| formula | system | functional | remark | core-level Cl 2p binding-energy shift (relative to Cl on S's site at charge +1) [eV] | initial-state part of the Cl 2p shift (relative to Cl on S's site at charge +1) [eV] | final-state (screening) part of the Cl 2p shift (relative to Cl on S's site at charge +1) [eV] |
|---|---|---|---|---|---|---|
| 2H-molybdenum disulfide | Cl–C complex (ClS–CS), 2H polytype, at the measured lattice, charge -1, atom: Cl with 3 Mo at 2.56 Å, 1 C at 2.81 Å and 8 S at 3.19 to 3.30 Å, part of the defect | r²SCAN ΔSCF | such values missed their lab check, which had only other elements | -1.75 | -1.63 | -0.12 |